1. amorphous In-Ga-Zn-O (In:Ga:Zn = 1:1:4), O atom (neighbours Ga at 1.87 Å (which has 5 O), Zn at 2.02 Å (4 O), Ga at 2.10 Å (5 O), In at 2.25 Å (5 O)), defect-free, quenched sample 6, 1 eV broadening, energy scale calibrated to ZnO's measured peak: r²SCAN with a full core hole (remark: not checked against measurements; a learned potential made the glass) peak cross-section of the O K-edge absorption (1st of 2 peaks) 0.86 Mb, peak cross-section of the O K-edge absorption (2nd of 2 peaks) 0.96 Mb
2. ordinary-density a-SiO2 constructed with a bond-switching algorithm, reaction Si-O + HCl → Si-Cl + H-O of one molecule with one Si-O bond, at one 1.62 Å bond picked as typical, with the attacked Si bonded to 4 O, and the leaving O to 2 Si at an angle of 127° to the bond: r²SCAN+rVV10 (remark: the glass is a bond-switching model) zero-point correction to the energy of the molecule beside the bond before it reacts (relative to the free gas and the empty glass) 0.06 eV, zero-point correction to the reaction energy (from the free gas and the empty glass) 0.13 eV